Calculated properties

formula  system  theory  remark  result
gas-phase reaction MoO2(Me-amd)2 + NH3 → MoO2(NH2)(Me-amd) + HMe-amd  Me-amd: N,N'-dimethylacetamidinato  ωB97M(2)//PBE0-D3(BJ)  not checked against measurements; the saddle lies below the separated products; the barrier from the reactants' complex may be much higher  one-step activation enthalpy at 298 K relative to the separated reactants 22.5 kJ/mol
gas-phase reaction Ta(NtBu)(NMe2)3 + NH3 → Ta(NtBu)(NH2)(NMe2)2 + HNMe2  -  ωB97M(2)//PBE0-D3(BJ)  not checked against measurements; the barrier from the reactants' complex may be much higher  one-step activation enthalpy at 298 K relative to the separated reactants 28.5 kJ/mol
protonolysis reaction Zn(C2H5)2(g) + HCOOH(g) → Zn(C2H5)(HCOO)(g) + C2H6(g)  -  PW6B95-D3(BJ)//ωB97X-D3(BJ)  the same calculation in ωB97M-V missed its lab check on activation energies  enthalpy barrier at 298 K with respect to the free reactants on the singlet potential energy surface -0.5 kJ/mol
gas-phase reaction Sn(NHMe)4 → SnH(NHMe)3 + HN=CH2  -  PBE0-D3(BJ)  not checked against measurements  one-step enthalpic barrier at 298 K 224.4 kJ/mol; ΔS^‡ for one step at 298 K, 1 bar -8 J/(mol K)
gas-phase reaction S(NEt2)2 → S(NHEt)(NEt2) + C2H4  -  r2SCAN-D4//PBE0-D3(BJ)  not checked against measurements  one-step enthalpic barrier at 298 K 259.9 kJ/mol
gas-phase reaction GaCl2(NMe2) → GaHCl2 + MeN=CH2  -  ωB97M-V//PBE0-D3(BJ)  not checked against measurements  one-step enthalpic barrier at 298 K 184.0 kJ/mol; one-step free-energy barrier, ΔG‡, at T = 298 K and p = 1 bar 184 kJ/mol; one-step free-energy barrier, ΔG‡, at T = 500 K and p = 1 bar 184 kJ/mol; one-step free-energy barrier, ΔG‡, at T = 700 K and p = 1 bar 183 kJ/mol
gas-phase reaction Sc(Me-amd)3 → Sc(CH3NC(CH2)NCH3)(Me-amd) + HMe-amd  HMe-amd: N,N'-dimethylacetamidine, Me-amd: N,N'-dimethylacetamidinate  r2SCAN-D4//PBE0-D3(BJ)  the same calculation in ωB97M-V missed its lab check on main-group barriers; the saddle lies below the separated products  enthalpy barrier at 298 K for one step 152.7 kJ/mol
gas-phase reaction BH3 + NH3 → BH2(NH2) + H2  -  PBE0-D3(BJ)  not checked against measurements; the barrier from the reactants' complex may be much higher  one-step activation enthalpy at 298 K relative to the separated reactants 6.1 kJ/mol; activation entropy ΔS‡ at 298 K and 1 bar, elementary step, referenced to the isolated reactants -135 J/(mol K)
gas-phase reaction TiCp(NMe2)3 + HF → TiF(NMe2)3 + CpH  -  ωB97M-V//PBE0-D3(BJ)  not checked against measurements; the barrier from the reactants' complex may be much higher  one-step activation enthalpy at 298 K relative to the separated reactants 44.4 kJ/mol; Gibbs free energy of activation at 298 K and 1 bar (one step, relative to separated reactants) 89 kJ/mol; Gibbs free energy of activation at 500 K and 1 bar (one step, relative to separated reactants) 120 kJ/mol; Gibbs free energy of activation at 700 K and 1 bar (one step, relative to separated reactants) 151 kJ/mol
gas-phase reaction ZnH(SiH3) → Zn + SiH4  -  PBE0-D3(BJ)  not checked against measurements  one-step enthalpic barrier at 298 K 253.9 kJ/mol; ΔS^‡ for one step at 298 K, 1 bar 10 J/(mol K)
gas-phase reaction InEt2(hmds) + H2O → InEt(hmds)(OH) + C2H6  hmds: bis(trimethylsilyl)amido  CCSD(T)//PBE0-D3(BJ)  not checked against measurements; the barrier from the reactants' complex may be much higher  one-step activation enthalpy at 298 K relative to the separated reactants 58.0 kJ/mol
gas-phase abstraction Ru(dmpd)2 + CH3 → Ru(CH3C(CH2)CHC(CH2)CH2)(dmpd) + CH4  dmpd: 2,4-dimethylpentadienyl  PW6B95-D3(BJ)//ωB97X-D3(BJ)  the same calculation in ωB97M-V missed its lab check on activation energies  activation enthalpy at 298 K relative to the separated reactants on the doublet surface 30.9 kJ/mol
gas-phase abstraction Cu(acac)2 + CH3 → Cu(CH3C(O)CHC(CH2)O)(acac) + CH4  acac: acetylacetonate  PW6B95-D3(BJ)//ωB97X-D3(BJ)  the same calculation in ωB97M-V missed its lab check on activation energies  transition-state enthalpy relative to the separated reactants at 298 K for the triplet pathway 28.5 kJ/mol
gas-phase ligand exchange WH2Cp2 + Al(CH3)2Cl → WHCp2Cl + AlH(CH3)2  -  PW6B95-D3(BJ)//ωB97X-D3(BJ)  not checked against measurements; the saddle lies below the separated products  enthalpy barrier at 298 K with respect to the free reactants on the singlet potential energy surface 88.6 kJ/mol
the gas-phase reaction TaCl4(OiPr) → TaCl4(OH) + propene  -  PBE0-D3(BJ)  not checked against measurements  one-step enthalpic barrier at 298 K 161.0 kJ/mol; ΔS^‡ for one step at 298 K, 1 bar 11 J/(mol K)